{"compound": "hexagonal BiCo4Ga", "space_group": "P-6m2, No. 187", "method": "PBE", "average DOS within approximately ±0.2 eV of the Fermi level [states/eV per atom]": 1.620, "spin polarisation in the vicinity of the Fermi level [%]": -58.77, "maximum spin magnetic moment on a single atom [μB]": 1.331}
{"compound": "rhombohedral ordered In0.4Ga0.6As", "space_group": "R3m, No. 160", "method": "r2SCAN", "V/N [Å³ per atom]": 25.0}